First-principles data

BeB2C2 [Pmmn] | r²SCAN | modulus of rigidity (G) 163 GPa | Young's modulus of elasticity 386 GPa
Sn2WO5 [P2_1/c] | HSE06, on the structure from r²SCAN+rVV10 | ion-clamped dielectric constant from the HSE06 hybrid functional 5.08